With r2SCAN+rVV10, we obtain for Ti₄AlGe₇ in I4̄m2 a ΔH_f of -0.5 eV/atom.
With r2SCAN, we obtain for Pd₇Ge in Fm3̄m a ΔH_f of -0.2 eV/atom.
With r2SCAN, we obtain for TlY₁₇Ir₆O₃₆ in P1 a ΔH_f of -2.9 eV/atom.
Calculations on BaAu₂Sb₂ in P2₁/m with r2SCAN+rVV10 yield a ΔH_f of -0.7 eV/atom.
With HSEsol, we obtain for TiZn₈Si₇Sb₁₆ in I4̄ a ΔH_f of 0.0 eV/atom.
With r2SCAN, we obtain for Ru₅ZnSi₄ in P4/mmm a ΔH_f of -0.6 eV/atom.
With B3LYP, we obtain for Pb7CdTi8O24 in P4mm a ΔH_f of -2.5 eV/atom.
Calculations on HfZr₂N₄ in Pnma with r2SCAN yield a ΔH_f of -1.8 eV/atom.
With r2SCAN, we obtain for Ca₃Pt₂Al₃ in Cmcm a ΔH_f of -0.8 eV/atom.
With r2SCAN+rVV10, we obtain for Rb₂(SH)I in P2₁/m a ΔH_f of -1.2 eV/atom.
With r2SCAN, we obtain for Mg₁₅WSi₁₆O₄₈ in Cm a ΔH_f of -2.7 eV/atom.
Calculations on Ag₂HgGeS₄ in Pna2₁ with r2SCAN yield a ΔH_f of -0.3 eV/atom.